Cs2RhF6 (P-3m1): theory against experiment

Lattice constant c: calculated: r2SCAN 4.975 Å; PBEsol 5.033 Å | experiment: 5.01 Å (trigonal, X-ray diffraction); 5 Å (trigonal)
Lattice constant a: calculated: r2SCAN 6.196 Å; PBEsol 6.148 Å | experiment: 6.2 Å (trigonal, X-ray diffraction)